First-principles data

1. clean InP(110), etch step *In + *PH2 + HBr(g) → *In-Br + PH3(g) (HBr turning PH2 into PH3; once the site has reacted with 2 HBr), 1.47 nm² slab cell: r2SCAN+rVV10 (remark: the reference surface relaxed to a lower form) q_Bader(P, reacting atom) at the TS 0.69 e, q_Bader(Br, reacting atom) at the TS -0.12 e, q_Bader(H, reacting atom) at the TS 0.14 e
2. amorphous SiO2 with 4.1 OH per nm², reaction O-H* + O-PO(OMe)2* → (O)2PO(OMe)* + MeOH (later ligand exchange; following O-H* + PO(OMe)3 → O-PO(OMe)2* + MeOH; the grafted P is bonded to one O of the surface), 1.45 nm² cell: r2SCAN+rVV10 (remark: one patch of a glass that a learned potential made; charges from the smooth valence density) Bader partial charge q of the P reaction center in the transition state 3.61 e